First-principles data

| Formula | Case | Functional | Remark | E_c,int from the path's maximum slope, forward direction [MV/cm] | Intrinsic switching field from the maximum slope of the energy path, backward [MV/cm] |
|---|---|---|---|---|---|
| polar orthorhombic (Pca21) HfO2 with Ba on 3.12% of the cation sites and compensating vacancies on 1.56% of the O sites | (001) film at +2% biaxial strain, one quasi-random Hf31BaO63 cell, uniform polarization reversal with oxygen crossing the cation planes, through Pbcm | r2SCAN+rVV10 | this method missed its lab check; real films switch at far lower fields | 17.6 | 17.1 |
| polar orthorhombic (Pca21) Hf0.5Zr0.5O2 with Yb on 6.25% of the cation sites and compensating vacancies on 1.56% of the O sites | stress-free, one quasi-random Hf15Zr15Yb2O63 cell, uniform polarization reversal with the polar and spacer layers swapping roles | r2SCAN | the same calculation in r2SCAN+rVV10 missed its lab check; real films switch at far lower fields | 10.4 | 9.5 |
| (Ca, Zr)-codoped w-GaN with Ca on 25% and Zr on 25% of cation sites | stress-free, one quasi-random Ga24Ca12Zr12N48 cell, uniform polarization reversal through the layered hexagonal structure | PBEsol | the same calculation in r2SCAN+rVV10 missed its lab check; real films switch at far lower fields | 9.8 | 11.4 |
| Y-substituted wurtzite Zn0.67Mg0.33O (cation-site fraction 8.33%) with compensating cation vacancies (cation-site fraction 4.17%) | stress-free, one quasi-random Zn26Mg16Y4O48 cell, uniform polarization reversal through the layered hexagonal structure | LDA | the same calculation in r2SCAN+rVV10 missed its lab check; includes an atom's hop to another site; real films switch at far lower fields | 9.9 | 8.8 |
| polar orthorhombic (Pca21) HfO2 with Sn on 12.5% of the cation sites | stress-free, one quasi-random Hf28Sn4O64 cell, uniform polarization reversal through the tetragonal structure | r2SCAN+rVV10 | this method missed its lab check; the tetragonal structure is no minimum here, so the path may pass by others; real films switch at far lower fields | 15.4 | 15.1 |
| Lu-doped wurtzite Al0.75Sc0.25N with Lu on 12.5% of cation sites | stress-free, one quasi-random Al30Sc12Lu6N48 cell, uniform polarization reversal through the layered hexagonal structure | r2SCAN | the same calculation in r2SCAN+rVV10 missed its lab check; real films switch at far lower fields | 14.5 | 14.3 |
| Pca2₁ ZrO2 with 6.25% Y on cation sites, compensated by vacancies on 1.56% of O sites | (001) film at +2% biaxial strain, one quasi-random Zr30Y2O63 cell, uniform polarization reversal with the polar and spacer layers swapping roles | r2SCAN+rVV10 | this method missed its lab check; the path passes a structure below both polar states; real films switch at far lower fields | 19.7 | 19.2 |
| Pca2₁ HfO2 with 3.12% Mg on cation sites, compensated by vacancies on 1.56% of O sites | (111) film at 0% biaxial strain, one quasi-random Hf31MgO63 cell, uniform polarization reversal with the polar and spacer layers swapping roles | PBEsol | the same calculation in r2SCAN+rVV10 missed its lab check; another path to the same state is lower; real films switch at far lower fields | 15.0 | 11.8 |
| B-doped wurtzite Al0.75Sc0.25N with B on 8.33% of cation sites | (0001) film at -3% biaxial strain, one quasi-random Al32Sc12B4N48 cell, uniform polarization reversal through the layered hexagonal structure | LDA | the same calculation in r2SCAN+rVV10 missed its lab check; real films switch at far lower fields | 31.3 | 32.6 |
| Pca2₁ ZrO2 with 6.25% Sc on cation sites, compensated by vacancies on 1.56% of O sites | (001) film at -1% biaxial strain, one quasi-random Zr30Sc2O63 cell, uniform polarization reversal with the polar and spacer layers swapping roles | PBEsol | the same calculation in r2SCAN+rVV10 missed its lab check; real films switch at far lower fields | 8.0 | 6.7 |
| wurtzite Al0.75Sc0.25N with Zn on 6.25% of the cation sites and compensating vacancies on 2.08% of the N sites | stress-free, one quasi-random Al33Sc12Zn3N47 cell, uniform polarization reversal through the layered hexagonal structure | PBEsol | the same calculation in r2SCAN+rVV10 missed its lab check; real films switch at far lower fields | 13.4 | 12.6 |
| (Ca, Zr)-codoped w-Al0.75Sc0.25N with Ca on 4.17% and Zr on 4.17% of cation sites | stress-free, one quasi-random Al32Sc12Zr2Ca2N48 cell, uniform polarization reversal through the layered hexagonal structure | LDA | the same calculation in r2SCAN+rVV10 missed its lab check; real films switch at far lower fields | 10.3 | 8.5 |